{"formula": "michenerite (PdBiTe)", "xc": "r2SCAN meta-GGA", "ΔEf [eV/atom]": -0.3}
{"formula": "LiNbF6", "sg": "R-3", "xc": "r2SCAN+rVV10", "ΔEf [eV/atom]": -3.4}
{"formula": "lithium orthotantalate", "sg": "#217", "xc": "r2SCAN meta-GGA", "ΔEf [eV/atom]": -2.7}
{"formula": "TiO2", "sg": "Pnma", "xc": "r2SCAN meta-GGA", "ΔEf [eV/atom]": -3.3, "observed": "TiO2 (phase not stated): formation enthalpy = -944.1 kJ/mol (298 K)"}
{"formula": "Sc2B3C3", "sg": "#193", "xc": "r2SCAN meta-GGA", "ΔEf [eV/atom]": -0.5}
{"formula": "B4ON3F", "sg": "#62", "xc": "r2SCAN+rVV10", "ΔEf [eV/atom]": -1.8}
{"formula": "Sr2Ca2Be3SO4F12", "sg": "#115", "xc": "r2SCAN meta-GGA", "ΔEf [eV/atom]": -3.5}
{"formula": "WBa4O7", "sg": "#4", "xc": "HSE06 hybrid DFT", "ΔEf [eV/atom]": -2.7}
{"formula": "Ba5Nb5O14", "sg": "P2/m", "xc": "r2SCAN meta-GGA", "ΔEf [eV/atom]": -3.0}
{"formula": "CsCdAl2As3", "sg": "P42/mmc", "xc": "r2SCAN meta-GGA", "ΔEf [eV/atom]": -0.6}
{"formula": "Sc4Zr3Pt8", "sg": "Pm-3m", "xc": "r2SCAN meta-GGA", "ΔEf [eV/atom]": -1.1}
{"formula": "KSiB5", "sg": "#99", "xc": "r2SCAN+rVV10", "ΔEf [eV/atom]": -0.1}
{"formula": "Ag23PbHgO4(PO4)7", "sg": "P1", "xc": "r2SCANh", "ΔEf [eV/atom]": -1.1}
{"formula": "AlGaOs", "sg": "#43", "xc": "r2SCAN meta-GGA", "ΔEf [eV/atom]": -0.4}
{"formula": "ZrTi4N5", "sg": "R-3m", "xc": "r2SCAN meta-GGA", "ΔEf [eV/atom]": -1.9}
{"formula": "BiMn5", "sg": "#129", "xc": "r2SCAN meta-GGA", "ΔEf [eV/atom]": 0.1}
{"formula": "LaNb2O6", "sg": "Pmma", "xc": "r2SCANh", "ΔEf [eV/atom]": -3.2}
{"formula": "B4AsP3", "sg": "#121", "xc": "r2SCAN meta-GGA", "ΔEf [eV/atom]": -0.4}
{"formula": "Ta2Te", "sg": "#129", "xc": "r2SCAN+rVV10", "ΔEf [eV/atom]": -0.3}
{"formula": "poitevinite (CuSO4·H2O)", "xc": "r2SCAN meta-GGA", "ΔEf [eV/atom]": -1.2, "observed": "formation enthalpy = -1084 kJ/mol for CuSO4(H2O) (298.15 K)"}
{"formula": "Zr9In2N9", "sg": "#139", "case": "spin polarisation off", "xc": "r2SCAN meta-GGA", "ΔEf [eV/atom]": -1.7}
{"formula": "LiZn2InTe4", "sg": "I-4", "xc": "HSE06 hybrid DFT", "ΔEf [eV/atom]": -0.7}
{"formula": "PbCoHf2", "sg": "#129", "xc": "r2SCAN meta-GGA", "ΔEf [eV/atom]": -0.1}
{"formula": "HgCuPt7KSi8", "sg": "#1", "xc": "r2SCAN meta-GGA", "ΔEf [eV/atom]": -0.6}
{"formula": "Sb2Te3", "sg": "C2/m", "xc": "r2SCAN+D4", "ΔEf [eV/atom]": -0.1, "observed": "Sb2Te3 (R-3m): formation enthalpy = -14 kcal/mol (reduced to 298 K from high-temperature data, EMF)"}
{"formula": "WCu2O4", "sg": "#15", "xc": "r2SCAN+U+rVV10", "ΔEf [eV/atom]": -1.5}
{"formula": "Al6ScBC6", "sg": "#166", "xc": "r2SCAN meta-GGA", "ΔEf [eV/atom]": -0.3}
{"formula": "Cr3CaLi4O12", "sg": "#122", "xc": "r2SCAN meta-GGA", "ΔEf [eV/atom]": -2.2}
{"formula": "HfSc3CsGeN3", "sg": "#63", "xc": "r2SCAN meta-GGA", "ΔEf [eV/atom]": -1.5}
{"formula": "bismuth disulfide", "sg": "#36", "xc": "r2SCAN+rVV10", "ΔEf [eV/atom]": -0.4}
{"formula": "Al4Nb3O14", "sg": "P-1", "xc": "r2SCAN meta-GGA", "ΔEf [eV/atom]": -3.0}
{"formula": "ordered LaAs0.5P0.5", "sg": "#166", "xc": "r2SCAN+rVV10", "ΔEf [eV/atom]": -1.8}